First-principles data

Crystal	Case	Functional	Remark	Dissociation energy at 0 K [eV]
gas-phase dissociation SiMeF⁻ → SiMe + F⁻	-	ωB97M-V//ωB97X-D3(BJ)	not checked against measurements	3.32
the gas-phase dissociation BCl2(OMe)⁺ → BCl2⁺ + OCH3	-	ωB97M-V//ωB97X-D3(BJ)	not checked against measurements	2.10
gas-phase dissociation AlHEt⁺ → AlH + C2H5⁺	-	ωB97M-V//ωB97X-D3(BJ)	not checked against measurements	3.20
the gas-phase dissociation AlF3(thf)⁺ (in loosely held pieces) → AlF3⁺ + THF	thf: tetrahydrofuran	ωB97M-V//ωB97X-D3(BJ)	not checked against measurements	5.23
gas-phase dissociation Ta(O)Me⁺ → TaMe⁺ + O	-	ωB97M-V//ωB97X-D3(BJ)	not checked against measurements	7.44
the gas-phase dissociation IrS3⁺ (rearranged) → IrS2⁺ (rearranged) + S	-	ωB97M-V//ωB97X-D3(BJ)	not checked against measurements; unsure, as CCSD(T) disagrees; spin-contaminated; lacks the spin-orbit correction; a ground state's spin is unsure	3.52
gas-phase dissociation SnEtCl3⁺ → SnCl3⁺ + C2H5	-	ωB97M-V//ωB97X-D3(BJ)	not checked against measurements	1.59
cleavage of free MoF₄Cl⁺ into MoF₃Cl and F with the charge retained on the F fragment	-	ωB97M-V//ωB97X-D3(BJ)	not checked against measurements	11.28
gas-phase dissociation Nb(NtBu)Br2⁻ → NbBr2 + NtBu⁻	-	ωB97M-V//ωB97X-D3(BJ)	not checked against measurements	6.88
gas-phase dissociation CF3CH=CF2⁺ → CF3CHCF⁺ (rearranged) + F	parent molecule: 1,1,3,3,3-pentafluoropropene	ωB97M-V//ωB97X-D3(BJ)	not checked against measurements	1.81
the gas-phase dissociation SiCp⁻ (rearranged) → Si⁻ + Cp	-	ωB97M-V//ωB97X-D3(BJ)	not checked against measurements; a ground state's spin is unsure	2.47
gas-phase dissociation Ru(allyl)Br(CO)2⁺ → Ru(allyl)Br(CO)⁺ + CO	-	ωB97M-V//ωB97X-D3(BJ)	not checked against measurements	1.19
gas-phase dissociation Ru(EtCp)(CO)⁻ → Ru(CO) + EtCp⁻	-	ωB97M-V//ωB97X-D3(BJ)	not checked against measurements	2.98
gas-phase dissociation HCl⁻ (in loosely held pieces) → Cl + H⁻	-	ωB97M-V//ωB97X-D3(BJ)	not checked against measurements; the ion is at best metastable	3.01
gas-phase reaction PtO(OH)⁻ → Pt(OH) + O⁻	-	ωB97M-V//ωB97X-D3(BJ)	not checked against measurements; unsure, as CCSD(T) disagrees	5.52
gas-phase dissociation InH(OiPr)⁻ → InH⁻ + OiPr	-	ωB97M-V//ωB97X-D3(BJ)	not checked against measurements	3.49
the gas-phase dissociation CMe⁻ → C⁻ + CH3	-	ωB97M-V//ωB97X-D3(BJ)	not checked against measurements	2.92
dissociation of Rh(CO)₂(NO)⁺ into Rh(CO)₂⁺ and NO in the gas phase	-	ωB97M-V//ωB97X-D3(BJ)	not checked against measurements; unsure, as CCSD(T) disagrees; a ground state's spin is unsure	1.33
gas-phase fragmentation [MnS₂]⁺ (rearranged structure) → [MnS]⁺ + S	-	ωB97M-V//ωB97X-D3(BJ)	not checked against measurements; unsure, as CCSD(T) disagrees; spin-contaminated	2.97
gas-phase dissociation SiCl2(SMe)⁻ → SiCl(SMe) + Cl⁻	-	ωB97M-V//ωB97X-D3(BJ)	not checked against measurements	1.85
gas-phase dissociation GeCl(OMe)⁺ → Ge(OMe)⁺ + Cl	-	ωB97M-V//ωB97X-D3(BJ)	not checked against measurements	1.04
gas-phase dissociation ZrCp(OH)3⁺ → Zr(OH)3⁺ + Cp	-	ωB97M-V//ωB97X-D3(BJ)	not checked against measurements	2.06
the gas-phase dissociation InMe2(tBu)⁻ → InMe2 + tBu⁻	-	ωB97M-V//ωB97X-D3(BJ)	not checked against measurements	2.75
unimolecular decomposition of the free PtOCl₂ cation to Cl + PtOCl⁺	-	ωB97M-V//ωB97X-D3(BJ)	not checked against measurements	2.58
dissociation of TeH(SH)⁺ into TeH⁺ and SH in the gas phase	-	ωB97M-V//ωB97X-D3(BJ)	not checked against measurements	2.72
MoOFCl⁻(g) → MoFCl⁻(g) + O(g)	-	ωB97M-V//ωB97X-D3(BJ)	not checked against measurements	6.72
gas-phase dissociation SeH(NEtMe)⁻ (in loosely held pieces) → SeH + NEtMe⁻	-	ωB97M-V//ωB97X-D3(BJ)	not checked against measurements	1.88
the gas-phase dissociation NiCp(OH)⁺ → Ni(OH) + Cp⁺	-	ωB97M-V//ωB97X-D3(BJ)	not checked against measurements; spin-contaminated	3.54
the gas-phase dissociation CuCp(py)⁺ → CuCp⁺ + pyridine	py: pyridine	ωB97M-V//ωB97X-D3(BJ)	not checked against measurements; the double hybrid and the other functionals disagree	2.53
gas-phase dissociation RuCpCl(CO)⁻ → RuCpCl⁻ + CO	-	ωB97M-V//ωB97X-D3(BJ)	not checked against measurements; far from the other functionals; a ground state's spin is unsure	2.23
cleavage of free SbO₂Br⁺ into SbO₂ and Br with the charge retained on the Br fragment	-	ωB97M-V//ωB97X-D3(BJ)	not checked against measurements	2.90
the gas-phase dissociation MoCl5(SMe)⁻ → MoCl5⁻ + SMe	-	ωB97M-V//ωB97X-D3(BJ)	not checked against measurements; far from the other functionals	0.83